| compound | symmetry | system | experiment | functional | remark | result |
|---|---|---|---|---|---|---|
| ordered Hf0.5Ti0.5S3 | - | 2D sheet, under an in-plane biaxial strain of +2% | - | LDA | - | mean electron effective mass 0.57 m_e |
| ZrTa3Si4 | Pmm2 | - | - | r²SCAN | doubtful: it includes the strain energy of another functional's geometry | formation energy -0.3 eV/atom |
| Bi2Ag3SbS6 | P-3m1 | P = 1.5 GPa | - | RPBE+D3 | - | volume 22 Å³/atom |
| ordered Sn1.5Ge0.5SiN4 | Pm | - | - | PBE | doubtful: it includes the strain energy of another functional's geometry | formation energy -0.1 eV/atom |
| rutile ZnF2 | P42/mnm | +0.8% biaxial strain in the (001) plane | unstrained ZnF2 (rutile, P42/mnm): highest zone-centre phonon 522 cm⁻¹ (single crystal, B2g mode) | PBE | without LO-TO splitting | highest zone-center phonon frequency 475 cm-1 |
| ordered Hf0.5Zr0.5W0.5Mo1.5 | R3m | +3% (0001) biaxial strain | - | PBEsol | - | volume 18 Å³/atom |
| hcp platinum | - | - | Pt (Fm-3m): shear modulus 61 GPa (polycrystal, 291 K, pure, cast), Young's modulus 173 GPa (293 K, 99.9% Pt) | EAM (force field) | - | shear modulus (Hill average) 60.54 GPa; Young's modulus (Hill average) 168.9 GPa; elastic constant C11 390.1 GPa; elastic constant C12 248.2 GPa; elastic constant C13 200.6 GPa; elastic constant C33 352.2 GPa |
| C15 V2Zr | Fd-3m | - | - | r²SCAN+rVV10 | - | density of states within about 0.2 eV of the Fermi level 2.016 states/eV per atom |